## Li2HPS4 (P1)
DFT-LDA results
remark: doubtful: it includes the strain energy of another functional's geometry
energy of formation: -0.75 eV/atom

## orthorhombic RbKLi₂Cd₂Te₄ (C222, no. 21)
HSE06 hybrid DFT results
energy of formation: -1.00 eV/atom

## rhombohedral TaW₄S₉Te (R3m, no. 160)
rev-vdW-DF2 results
energy of formation: -0.89 eV/atom

## trigonal Ta₂MoSe₂Te₄ (P3m1, no. 156)
PET-OMat-S (machine-learned potential) results
remark: doubtful: it includes the strain energy of another functional's geometry
energy of formation: -0.39 eV/atom